Computed values

Task: estimate the PBEsol ΔSCF on r2SCAN+rVV10 geometries result for a surface N atom (bonded to 4 Al; 0.1 Å below the adsorbate-free surface's top heavy atom) beside reacted TaCl5 (split into Cl4Ta (on Al and N) and Cl (on Al)) on AlN(10-10) (clean surface) (coverage 1.08 per nm²) (remark: its lab check passed, but had no case like this; other products may be lower).
Answer: N 1s BE (vs. E_vac of the adsorbate-free surface, one-point calibration to experiment) 401.23 eV and XPS chemical shift of N 1s from the substrate component -0.13 eV

Task: estimate the binary-encounter-Bethe (BEB) theory on G0W0 levels//ωB97X-D3(BJ) result for gaseous Ta(NtBu)(NMe2)3 (name: (tert-butylimido)tris(dimethylamido)tantalum) (remark: not checked against measurements).
Answer: total electron-impact ionization cross section Q_ion(8 eV) 0.0801 Å², total electron-impact ionization cross section Q_ion(10 eV) 1.48 Å², total electron-impact ionization cross section Q_ion(12 eV) 3.35 Å², total electron-impact ionization cross section Q_ion(15 eV) 8.09 Å², total electron-impact ionization cross section Q_ion(20 eV) 18.5 Å² and total electron-impact ionization cross section Q_ion(30 eV) 33.1 Å²

Task: estimate the PBEsol ΔSCF on r2SCAN+rVV10 geometries result for a Si atom (in Cl3Si; bonded to 3 Cl, and to Zr of the surface) of the adsorbed product of the step SiCl3* → SiCl2* + Cl* (earlier: Si2Cl6 dissociates at its bond to SiCl3; SiCl3 = trichlorosilyl) on pristine (-111) facet of m-ZrO2 (coverage 0.75 per nm²) (remark: not checked against measurements; the product may have lower forms).
Answer: Si 2p3/2 CLS vs. the Si site with 3 Cl and one Si as bonded neighbors in gas-phase Si2Cl6 -2.66 eV

Task: estimate the TASK result for a vacancy on the Si site near the SiO2-on-4H-SiC(11-20) interface (5.3 Å into the 4H-SiC from interface 1, at a site bonded to 4 C) (remark: one site in one model; a metastable level in HSE06; the defect moves or rebonds away from this site; the same calculation in HSE06 missed its lab check).
Answer: +1/0 CTL referenced to the 4H-SiC VBM 1.79 eV and 0/-1 CTL referenced to the 4H-SiC VBM 0.88 eV

Q: What does PW6B95-D3(BJ)//ωB97X-D3(BJ) give for the pre-reaction complex of the gas-phase ligand exchange GeH2Cl2 + AlH3 → GeH3Cl + AlH2Cl (singlet) (remark: not checked against measurements)?
A: The H_rel (298 K, separated reactants as zero) is -45.2 kJ/mol.

Task: estimate the HSE06 ΔSCF result for a Si atom (bonded to 1 O at 1.63 Å and 3 N at 1.72 to 1.80 Å; bonded to the added O; 3.1 Å into the amorphous Si3N4 from the interface) at interstitial O (charge +1; spin moment 1 μB; 2.9 Å into the amorphous Si3N4 from the interface) in a stack of Si3N4 capped with SiO2 (remark: atoms' shifts narrowly missed their lab check; one small model of the interface; the mean of any spin-split line; atoms move off their sites; the frozen core made Si's shifts 12% too large in test molecules).
Answer: Si 2p core-level shift relative to the same atom in the defect-free structure 0.88 eV

Task: estimate the r2SCAN result for the fcc Cu Σ13 (510)[001] symmetric tilt grain boundary containing P (most stable interstitial site, one solute atom per 0.98 nm²) (remark: this method missed its lab check).
Answer: segregation energy relative to a substitutional site in bulk Cu (negative = favorable segregation) -0.55 eV

Q: What does RPBE//rev-vdW-DF2 give for the reaction Hf(MeCp)2(NH2)* → Hf(MeCp)2* + NH2* on Hf/N-terminated HfN(100)?
A: The activation energy (Ea) relative to the adsorbed reactant state is 0.84 eV.